Simulation summary

We ran r²SCAN+D4 on ScPtAs in F-43m, #216 and found that its mass per unit volume is 9.16 g/cm³ and its total DOS at the Fermi energy is 0.003 per eV per atom.